Simulation summary

With r2SCAN, we obtain for tetragonal Co-Ga-Al compound Co2GaAl (P4/mmm) a density of 7.75 g/cm³, an energy above competing phases of -1 meV/atom, a cohesive energy of 4.34 eV/atom and a states at Fermi level of 0.29 per eV per atom. With r2SCAN, we obtain for half-Heusler MgAgSb a density of 6.12 g/cm³, an energy above competing phases of 20 meV/atom, a cohesive energy of 2.64 eV/atom and a states at Fermi level of 0.13 per eV per atom. With r²SCAN+rVV10, we obtain for cubic Sr2AlSbO6 (Fm-3m) a density of 5.99 g/cm³, an energy above competing phases of -53 meV/atom and a cohesive energy of 5.62 eV/atom. Calculations on monoclinic palladium germanide Pd13Ge2 (C2/m) with r2SCAN yield a density of 11.36 g/cm³, an energy above competing phases of 38 meV/atom, a cohesive energy of 4.28 eV/atom and a states at Fermi level of 0.72 per eV per atom. Calculations on Pb5Zr2Ti3O15 (Pmm2) with r²SCAN+U yield a density of 7.76 g/cm³ and an energy above competing phases of 27 meV/atom. Calculations on pseudowollastonite-type SrSiO3 with r2SCAN yield a density of 3.65 g/cm³, an energy above competing phases of -57 meV/atom and a cohesive energy of 6.27 eV/atom. Measurements on it find a density of 3.65 g/cm³ (monoclinic). With r2SCAN, we obtain for Er2InTe (R-3m) a density of 8.40 g/cm³, an energy above competing phases of 84 meV/atom and a states at Fermi level of 0.36 per eV per atom. Calculations on monoclinic BiSbO4 (P2_1/c) with r2SCAN yield a density of 8.12 g/cm³, an energy above competing phases of 34 meV/atom and a cohesive energy of 4.18 eV/atom. Calculations on cubic lithium zirconium nitride LiZr15N16 (Im-3m) (ISPIN = 1) with r2SCAN yield a density of 6.95 g/cm³, a cohesive energy of 7.00 eV/atom and a states at Fermi level of 0.325 per eV per atom. Calculations on InGa3O6 (Cm) with r2SCAN yield a density of 5.95 g/cm³, an energy above competing phases of 96 meV/atom and a cohesive energy of 4.69 eV/atom. Calculations on rhombohedral V-Mn-Ga compound V6MnGa (R-3m) with r2SCAN yield a density of 6.87 g/cm³, an energy above competing phases of 65 meV/atom, a cohesive energy of 4.40 eV/atom and a states at Fermi level of 0.81 per eV per atom. Calculations on κ-Co3AlC (Pm-3m) with r2SCAN yield a density of 6.97 g/cm³, an energy above competing phases of 112 meV/atom, a cohesive energy of 5.18 eV/atom and a states at Fermi level of 0.35 per eV per atom.